Simulation summary

Rh9Co2Zn (space group P4/mmm), neutral O interstitial, 48-atom cell, from the pure elements by PBEsol -> defect formation energy 0.84 eV
hexagonal BaPtCu (space group P-6m2), V_Cu⁰ center, 24-site supercell by r²SCAN -> N(E) within ~0.4 eV of EF 0.390 states/eV per atom
B2 PdCu by optB88-vdW -> N(E) within ~0.4 eV of EF 1.112 states/eV per atom
Ti5Nb2C6N (space group P1), neutral Ti vacancy (site 5 of 5), 28-atom cell by r²SCAN -> N(E) within ~0.4 eV of EF 0.224 states/eV per atom
monoclinic Cs4CrSe2S2 (space group C2) by PBEsol (remark: doubtful) -> hole effective mass (harmonic mean over directions) 2.231 m0
Mg4Au3As (space group R-3m), Zn substituting for Au (14-fold site), 1 in 12 by r2SCAN+SOC -> N(E) within ~0.4 eV of EF 0.258 states/eV per atom
CuCd2GaTe4 (space group I-42m), neutral Cd vacancy, 32-atom cell, from the pure elements by r²SCAN -> defect formation energy 2.07 eV
tetragonal Ho2PdZn (space group P4/mmm), (1 1 0) facet, film thickness 5.0 Å by SevenNet-l3i5 (machine-learned potential) -> surface energy 0.65 J/m²
TaW2Mo (space group Fm-3m), (110) surface, 6.7 Å film by HSE03+SOC -> calculated E_gap 0.00 eV
trigonal PdNiIn3 (space group P-3m1), (10-10) facet, film thickness 3.8 Å by HSEsol (remark: doubtful) -> N(E) within ~0.2 eV of EF 0.573 states/eV per atom
orthorhombic Ca3Mg2In3 (space group Immm), (0 1 0) facet, film thickness 4.9 Å by HSE06 (remark: doubtful: it includes the strain energy of another functional's geometry) -> surface energy 0.49 J/m²
tetragonal ThCuPO (space group P4/nmm), (1 0 0) facet, film thickness 3.9 Å by r2SCAN+D4 -> electron affinity (EA) 3.82 eV
monoclinic La2Pd3PtAgGa3 (space group Cm) by HSE06 (remark: doubtful: it includes the strain energy of another functional's geometry) -> energy of mixing ΔE_mix (reference states: La2Pd4AgGa3 and La2Pt4AgGa3, both in space group P-4m2) -2.188 meV atom⁻¹
tetragonal Mg2PdSn2 (space group I4_1/amd), (0 0 1) facet, film thickness 4.9 Å by r²SCAN (remark: doubtful) -> electron work function 3.96 eV
orthorhombic Ca2MgAsSb (space group Cmc2_1), (1 0 0) facet, film thickness 8.8 Å by PBEsol -> surface energy 0.89 J/m²
monoclinic YScFe2CGe2 (space group Cm), (0 1 0) facet, film thickness 5.8 Å by HSE03 -> calculated E_gap 0.00 eV
tetragonal Ta3Mo (space group I4/mmm) by optB86b-vdW -> N(E) within ~0.2 eV of EF 1.055 states/eV per atom
orthorhombic Sr2CuO3 (space group Immm), Pt_Cu center, site fraction 1/5 by HSE06 (remark: doubtful: it includes the strain energy of another functional's geometry) -> energy of substitution -0.57 eV
Y2RhSn (space group P21/m), (100) surface, 11.6 Å film by SevenNet-0 (machine-learned potential) -> surface energy 0.85 J/m²
211 MAX phase Ti2AlC, Li_Al center, site fraction 1/8 by r²SCAN -> N(E) within ~0.4 eV of EF 0.467 states/eV per atom
FrTl2Cl3 (space group I4/mmm), (100) surface, 7.0 Å film by r²SCAN -> electron affinity (EA) 2.43 eV
NpH3 (space group P-3m1), Y substituting for Np, 1 in 12 by HSE06 -> N(E) within ~0.4 eV of EF 0.115 states/eV per atom, spin polarisation near the Fermi level -0.81 %, net spin magnetisation per cell 3.799 μ_B, largest on-site spin moment 2.990 μ_B
orthorhombic InBiTe (space group Pnma) by LAK (remark: doubtful: it includes the strain energy of another functional's geometry) -> formation energy -0.33 eV atom⁻¹
Hf3CoGe2 (space group Pnma), (001) surface, 15.4 Å film by r²SCAN -> N(E) within ~0.2 eV of EF 0.673 states/eV per atom
orthorhombic La2Au (space group Pnma), (0 0 1) facet, film thickness 4.7 Å by PBEsol -> surface energy 0.83 J/m²
triclinic Y6Bi2Sb3Te (space group P-1), In_Sb center (site 1 of 2), site fraction 1/9 by PBEsol -> energy of substitution 2.08 eV
tetragonal ZrPt7Si2 (space group I4/mmm), (1 0 0) facet, film thickness 6.0 Å by r²SCAN -> calculated E_gap 0.00 eV
NdRh2P2 (space group P4/nmm) by BEEF-vdW (remark: doubtful: it includes the strain energy of another functional's geometry) -> formation energy -1.04 eV atom⁻¹
monoclinic Na2ZnPH (space group P2_1/m), (1 0 0) facet, film thickness 12.0 Å by LDA (remark: doubtful: it includes the strain energy of another functional's geometry) -> surface energy 0.35 J/m²
hexagonal GeSb4Te7 (space group P-3m1), C substituting for Ge, 1 in 4 by vdW-DF (remark: doubtful: it includes the strain energy of another functional's geometry) -> energy of substitution 4.16 eV
monoclinic Bi2Sb2STe5 (space group Cm), As_Te center (site 5 of 5), site fraction 1/15 by r2SCAN+D3(BJ) (remark: doubtful) -> energy of substitution 0.82 eV
Cd3ZnSeTe3 (space group Pmm2), Sb substituting for Cd (next to 1 Se and 3 Te), 1 in 12 by vdW-DF2 (remark: doubtful: the moment doesn't fit the electron count, so bands are partly filled on this k-mesh) -> net spin magnetisation per cell 0.750 μ_B, largest on-site spin moment 0.176 μ_B